Computed values

| crystal | symmetry | case | functional | remark | result |
|---|---|---|---|---|---|
| GaInSSe<sub>3</sub>Zn | P1 | at T = 300 K | r²SCAN+rVV10 | - | a-axis phonon thermal conductivity κ<sub>ph</sub> 5.8 W/m-K; κ<sub>L</sub> along b 6.1 W/m-K; lattice part of the thermal conductivity along c 7.8 W/m-K |
| InP<sub>2</sub>S<sub>6</sub> | R3 | at T = 600 K | r²SCAN+rVV10 | - | median free path of the heat carriers 19 nm; median v<sub>g</sub> (heat carriers) 2.3 km s⁻¹; median lifetime of the phonons responsible for heat conduction 7.3 ps |
| Cd<sub>2</sub>CuGaSe<sub>4</sub> | I-42m | conduction electrons | r²SCAN with spin–orbit coupling | The undoped crystal's own electrons and holes change the coefficient by 10 μV/K or more up to 10¹⁸ per cm³ at 900 K, and the second set's often at heavier doping and lower temperature too. Those values hang on the gap, and on giving electrons and holes the same relaxation time. r2SCAN usually makes a gap too narrow. HSE06 gives these bands a gap of 1.29 eV | S at carrier concentration 1e+18 cm⁻³ and T = 600 K -275 μV/K; S at carrier concentration 1e+19 cm⁻³ and T = 600 K -116 μV/K |
| L10 MnPd | P4/mmm | at T = 600 K | DFT-r2SCAN | - | third-order anharmonic force in classically sampled thermal configurations as a percent of the harmonic force 22; 4ph percentage of the scattering rate of heat-carrying modes 20; tunnelling contribution as a percentage of thermal conductivity 1 |